{"formula": "NbPd2", "sg": "I4/mmm", "xc": "DFT (PBEsol)", "D(E) averaged from about 0.2 eV below to about 0.2 eV above E_F [states/eV per atom]": 0.707, "mean carrier speed at the Fermi energy [10⁵ m/s]": 3.331, "isotropically averaged Drude plasma energy [eV]": 4.330, "intraband plasma frequency ω_p (E ∥ ab) [eV]": 4.249, "c-axis unscreened plasma energy [eV]": 4.487, "mean ρ_0 × λ over crystal directions [10⁻¹⁶ Ω m²]": 12.00}
{"formula": "SrCaMg4Al2Sn2", "sg": "Amm2", "xc": "DFT (LDA)", "D(E) averaged from about 0.2 eV below to about 0.2 eV above E_F [states/eV per atom]": 0.284}